First-principles data

| Formula | Case | Method | Remark | Result |
|---|---|---|---|---|
| Mo-O scission by HO2⁻(aq) (no O-O scission in the anion, MoO3 modeled as the cluster MoO2(OH)-OMoO2OH) | 3 additional explicit water molecules, 1 M etchant, pathway in which the metal first binds the incoming group | r2SCAN-D4/SMD//B3LYP-D4 | this method missed its lab check; the metal has fewer neighbors than in many solids, so may react far more easily than its film; the metal may hold too few waters; ωB97M-V's barriers on metals are below measured ones; forms with a further bridge, which can be much lower, were left out | ΔG‡ at 25 °C (maximum rise in G from the reactants or any prior minimum) 62.7 kJ/mol; log10 of the pseudo-first-order Eyring rate constant per bond in s⁻¹ at 25 °C and 1 mol/L etchant 1.8 |
| aqueous oxidation of the Si-Si bond of Si(OH)-Si at a corner of a ten-atom cage cut from silicon and capped with H, as on a (111) face (a cluster model of silicon) by peracetic acid with HF | 3 additional explicit waters, 1 M preassociated etchant, alternative (not the lowest) path, one-step oxidation | LC-ωPBE-D3(BJ)/SMD//B3LYP-D4 | this method missed its lab check | ΔG‡ at 25 °C (maximum rise in G from the reactants or any prior minimum) 111.1 kJ/mol |